crystal; space group; functional; formation energy [eV/atom]; observed
RhTc2O8; C2/m, No. 12; r²SCAN+rVV10; -1.3; -
CoRhTe4; P2/m; r²SCAN+rVV10; -0.3; -
Zr2CoN; Cmcm; DFT-r2SCAN; -1.1; -
CsPu2Br5; Immm; r²SCAN+rVV10; -1.9; -
Ra2GeTe2Se2; P21/m, No. 11; r²SCAN+rVV10; -1.4; -
RbCdPdF6; Imma, No. 74; DFT-r2SCAN; -2.2; -
double perovskite Ca2FeWO6; -; r²SCAN+U; -2.7; -
LaRhCuAl5; Imm2, No. 44; DFT-r2SCAN; -0.6; -
CaRh6SbAs3; P-6m2, No. 187; DFT-r2SCAN; -0.7; -
Fr2HgF4; I4/mmm, No. 139; DFT-r2SCAN; -2.4; -
Ca2AgAu; Amm2; DFT-r2SCAN; -0.6; -
InSnS3; P-31m, No. 162; r²SCAN+rVV10; -0.5; -
LiTlSnSe2; C2/m; r²SCAN+rVV10; -0.7; -
AgF2; Cmce, No. 64; r²SCAN+rVV10; -1.3; AgF2 (Pbca): formation enthalpy = -354 kJ/mol (298.15 K)
ScRuPtAl; Pmmm; DFT-r2SCAN; -1.0; -
Li3Mn(HPO4)(PO4); P21, No. 4; r²SCAN+U; -2.4; -
La5Al3; I4/mcm, No. 140; DFT-r2SCAN; -0.3; -
Sc2PdZn; P4/mmm, No. 123; DFT-r2SCAN; -0.7; -
Y2RuGe2; P4/mbm, No. 127; DFT-r2SCAN; -0.8; -
Ca6Rh2Pd; Immm; DFT-r2SCAN; -0.4; -
Au3Zn5; C2/m, No. 12; DFT-r2SCAN; -0.2; -
BaMgHgCl6; P312, No. 149; r²SCAN+rVV10; -2.0; -
HfPdPt2; P4/mmm, No. 123; DFT-r2SCAN; -1.1; -
Y2PdAu3; Pmm2, No. 25; DFT-r2SCAN; -0.8; -
UHSBr; R3m; r²SCAN+rVV10; -1.3; -
Rb2LiPbI5; Cmc21, No. 36; r²SCAN+rVV10; -1.3; -
HfTiMnFe; P4mm; DFT-r2SCAN; -0.1; -
Ag2ZnGa3; Pmm2, No. 25; DFT-r2SCAN; 0.1; -
Ba2Ir2GeSi; P4mm, No. 99; r²SCAN+rVV10; -0.7; -
SrPd9Al2; I41/amd; DFT-r2SCAN; -0.6; -
Sr2RhIr; Amm2; DFT-r2SCAN; -0.3; -
Ca2TiMoO6; P-1, No. 2; r²SCAN+U; -3.0; -